Simulation summary

| compound | space group | theory | result |
|---|---|---|---|
| Rb₃Sr₂NpSe₆ | C2/m | r²SCAN+rVV10 | nearest neighbours (Np–Se) 2.79 Å; nearest neighbours (Sr–Se) 3.10 Å; nearest neighbours (Rb–Se) 3.37 Å |
| NaNpN₂ | C2/m | r2SCAN | nearest neighbours (Np–N) 1.98 Å; nearest neighbours (Na–N) 2.60 Å |
| Tl3Sr2PaTe6 | C2/m | r²SCAN+rVV10 | nearest neighbours (Pa–Te) 3.01 Å; nearest neighbours (Sr–Te) 3.29 Å; nearest neighbours (Tl–Te) 3.39 Å |
| AgF₃ | P6₁22 | r2SCAN | nearest neighbours (Ag–F) 1.90 Å |
| Ba₅SrIn₆ | Immm | r2SCAN | nearest neighbours (In–In) 3.45 Å; nearest neighbours (Sr–In) 3.46 Å; nearest neighbours (Ba–In) 3.57 Å |
| NaW2O2Br6 | Imm2 | r²SCAN+U+rVV10 | nearest neighbours (W–O) 1.89 Å; nearest neighbours (W–Br) 2.51 Å; nearest neighbours (Na–Br) 3.14 Å |
| Ba₁₀Y₅Cu₁₅O₃₄ | P1̄ | r2SCAN | nearest neighbours (Cu–O) 1.80 Å; nearest neighbours (Y–O) 2.37 Å; nearest neighbours (Ba–O) 2.69 Å |
| K₄BeO₃ | P1̄ | r2SCAN | nearest neighbours (Be–O) 1.57 Å; nearest neighbours (K–O) 2.62 Å |